Calculated properties

When La interstitial at the 90° Shockley partial dislocation in Si (space group Fd$\bar{3}$m) (Burgers vector 1/6⟨112⟩, line along ⟨110⟩, glide plane (111), core structure: glide set, with the double-period reconstruction, one defect per 15.4 Å of line) is calculated with r2SCAN, the nearest-neighbor distance of La at the dislocation core, charge state +1 is 2.77 Å, the net atomic charge of La at the dislocation core from Löwdin population analysis, charge state +1 is 0.11 e, the distance of the lowest-energy site from the dislocation core centre, charge state +1 is 2.0 Å and the excess Voronoi volume of its most stable site in the clean dislocation core, for charge state +1 is 4.4 %. We ran r2SCAN on an interstitial La atom in fluorinated silicate glass (SiOF) containing 7% F (in the +3 charge state, mean over the most stable site of each cell) (remark: this method missed its lab check; the glass is a bond-switching model) and found that its distance from La to its nearest neighbor is 2.41 Å.